Q: What does harmonic transition-state theory on RPBE//rev-vdW-DF2 give for the reaction HCl* → Cl* + H* on Ru/Si-terminated CsCl-type RuSi(110) precovered with 8.2 Cl per nm² (slab cell with a surface area of 0.97 nm²) (remark: the layer has a lower arrangement that the search missed; the surface itself rearranges; the layer rearranges into a higher form than its reference, and a lower one may exist; the search may have missed a lower arrangement of the layer)?
A: The log10 of the reaction probability per collision from the gas (300 °C, if the layer doesn't block it) is -12.5.